Calculated properties

Compound	Symmetry	Method	Inverse range of the screening [Å⁻¹]
Al2B2MgO7	R-3c	a fit to the RPA's screening (on r2SCAN's bands)	1.38